First-principles data

1. tetragonal Pt5IrNb2 in I4/mmm, -3% [100] uniaxial strain: PET-OMat-S (machine-learned potential) average volume per atom 15.7 Å^3/atom
2. tetragonal PbMnAg2S4 in I-42m: r²SCAN (remark: without LO-TO splitting) ω_max(Γ) 320 1/cm
3. CsLi2Sb in Pmmn: GGA-PBEsol (remark: doubtful) mean electronic dielectric constant ε∞ 6.617, long-wavelength refractive index n∞ averaged over polarisation directions 2.572
4. cubic ordered Mg0.75Hg0.25Te in P-43m: B1WC calculated Eg 2.03 eV